DFT results

Calculations on La2PtBiSb [R3m] with r2SCAN+D4 yield a cell volume per atom of 30 Å^3/atom. Calculations on tetragonal Mn₂MoO₅ [I4₁/amd] with r2SCAN meta-GGA yield a cell volume per atom of 14 Å^3/atom. With r2SCAN meta-GGA, we obtain for orthorhombic Re₂Si [Fddd] a cell volume per atom of 14 Å^3/atom. Calculations on PNO5 [I-4] with r2SCAN+rVV10 yield a cell volume per atom of 13 Å^3/atom. Calculations on monoclinic BaPrInTiO₆ [Pc] with r2SCAN meta-GGA yield a cell volume per atom of 13 Å^3/atom. With r2SCAN+rVV10, we obtain for orthorhombic CaY₂S₄ [Cmmm] a cell volume per atom of 24 Å^3/atom. Calculations on orthorhombic ThFe₂GeC [Cmcm] with r2SCAN meta-GGA yield a cell volume per atom of 15 Å^3/atom. With r2SCAN+rVV10, we obtain for monoclinic IrV₂O₇ [C2/c] a cell volume per atom of 10 Å^3/atom. Calculations on monoclinic Mg₂Ga₂O₅ [C2/m] (spin polarization neglected) with r2SCAN meta-GGA yield a cell volume per atom of 10 Å^3/atom. Calculations on CaRu2Se5 [Pmmn] with r2SCAN meta-GGA yield a cell volume per atom of 22 Å^3/atom. With r2SCAN meta-GGA, we obtain for rhombohedral Fe₆Sn [R-3m] a cell volume per atom of 13 Å^3/atom. With r2SCAN meta-GGA, we obtain for trigonal WNF [P3] a cell volume per atom of 12 Å^3/atom. Calculations on triclinic Zn₇Be₄Si₅B₂O₂₄ [P1] with HSE06 hybrid DFT yield a cell volume per atom of 10 Å^3/atom. With r2SCAN+rVV10, we obtain for rhombohedral Lu₂In₃P₅ [R3m] a cell volume per atom of 24 Å^3/atom. Calculations on cubic PtGeF₆ [Fm-3m] with r2SCAN meta-GGA yield a cell volume per atom of 16 Å^3/atom. Calculations on rhombohedral Ca₂ZrO₃ [R-3] with r2SCAN meta-GGA yield a cell volume per atom of 14 Å^3/atom.